First-principles data

According to r²SCAN+rVV10, a Cr adatom on Re(0001) (remark: functionals disagree on its spin) has a shortest adatom–Re bond length at the global-minimum site of 2.65 Å, a perpendicular height over the clean surface's highest atom, in the most favorable site of 2.12 Å, a Bader charge q in the most favorable site of 0.51 e, an abs(μ$_{spin}$) on the adatom (Hirshfeld, lowest site) of 4.18 μ_B and a ΔE(hcp − fcc) of -0.035 eV.